Simulation summary

| Crystal | Space group | Case | Method | Remark | Result | measured |
|---|---|---|---|---|---|---|
| indium gallium sulfide In$_{3}$GaS$_{4}$ | Cm, No. 8 | freestanding sheet, thickness of 2 layers | rev-vdW-DF2 | doubtful | electron affinity 5.1 eV | - |
| SnSi$_{3}$O$_{8}$ | Cmmm, No. 65 | neutral Va$_\text{O}$ defect (next to 2 Si and 1 Sn), vs. pure elements, 24 atoms/cell | DFT-LDA | - | formation energy 5.2 eV | - |
| magnesium zinc oxide Mg$_{3}$ZnO$_{4}$ | R-3m, No. 166 | (11-20) facet, slab thickness = 6.0 Å | HSEsol | - | theoretical smallest direct gap 2.964 eV | - |
| titanium niobium boride TiNbB$_{4}$ | P6/mmm, No. 191 | neutral Va$_\text{Nb}$ defect, 24 atoms per supercell | r2SCAN meta-GGA | - | density of states within about 0.4 eV of the Fermi level 0.166 states/eV per atom | - |
| pyrite-type IrS$_{2}$ | - | - | DFT (PBEsol) | - | lattice constant a 5.679 Å | - |
| CuPt-ordered In$_{2}$SbAs | R3m, No. 160 | (11-20) facet, slab thickness = 9.1 Å | PBE+D3(BJ) | - | electron affinity 4.1 eV | - |
| hafnium titanium silicide HfTiSi$_{4}$ | Amm2, No. 38 | - | AM05 | - | density of states within about 0.2 eV of the Fermi level 0.230 states/eV per atom | - |
| NbMoS$_{2}$Se$_{2}$ | P-6m2, No. 187 | neutral Mo$_\text{Nb}$ defect, 24 atoms per supercell | DFT-LDA | doubtful | density of states within about 0.4 eV of the Fermi level 0.343 states/eV per atom | - |
| HfZrCN | P3m1 | (11-20) surface, 8.0 Å film | DFT (PBE) | doubtful: it includes the strain energy of another functional's geometry | surface energy 2.9 J/m2 | - |
| In$_{4}$Al$_{4}$AsP$_{3}$Sb$_{4}$ | R3m, No. 160 | - | DFT (PBE) | - | formation energy -0.2 eV/atom | - |
| galena (PbS) | - | (110) facet, slab thickness = 18.8 Å | r2SCAN+rVV10 | - | theoretical band gap 0.3 eV | bulk PbS (Fm-3m): band gap 0.42 eV (300 K) |
| tetragonal BiOI | P4/nmm, No. 129 | freestanding sheet, thickness of 3 layers | HSE06@PBE | - | ionization potential 6.8 eV | - |
| Ga3Al4PAs6 | Cm | - | DFT-LDA | doubtful: it includes the strain energy of another functional's geometry | formation energy -0.4 eV/atom | - |
| AuAl | P21/m | (010) surface, 7.0 Å film | DFT (PBE) | - | surface energy 1.0 J/m2 | - |
| face-centered cubic Pd | - | (110) facet, slab thickness = 21.9 Å | MEAM (force field) | - | surface energy 1.7 J/m2 | Pd (fcc, Fm-3m): mean surface energy 2.1 J/m² |
| Pt-Cu-Zn compound Pt$_{2}$CuZn | Fm-3m, No. 225 | (110) facet, slab thickness = 4.2 Å | DFT (PBEsol) | - | surface energy 1.7 J/m2 | - |
| Cd$_{2}$SeTe | P3m1, No. 156 | - | PBE+D3 | - | theoretical smallest direct gap 0.174 eV | - |
| VB | - | (001) film, about 9 Å thick, with Ni for the outermost V | DFT (PBEsol) | - | work function 5.4 eV | - |
| YTeF | P4/nmm, No. 129 | (100) facet, slab thickness = 6.1 Å | PET-MAD-S 1.6 (machine-learned potential) | - | surface energy 0.7 J/m2 | - |
| SnGeSe$_{2}$ | - | freestanding sheet | DFT (PBE) | doubtful | electron affinity 4.0 eV | - |
| C15 YNi$_{2}$ | - | Rh$_\text{Ni}$ defect, 1 in every 16 substituted | DFT (PBE) | - | density of states within about 0.4 eV of the Fermi level 0.741 states/eV per atom | - |
| Ni$_{2}$PAs | C2/m, No. 12 | - | PET-OMat-S (machine-learned potential) | - | volume 13 Å³/atom | - |
| Zn$_{4}$TeSe$_{3}$ | P-43m, No. 215 | - | r2SCAN meta-GGA | - | theoretical widest gap near the Fermi level 1.578 eV; theoretical gap between filled and empty levels 1.578 eV | - |
| rock-salt NaCl | - | Br$_\text{Cl}$ defect, 1 in every 16 substituted | LAK | doubtful: it includes the strain energy of another functional's geometry | substitution energy 0.5 eV | - |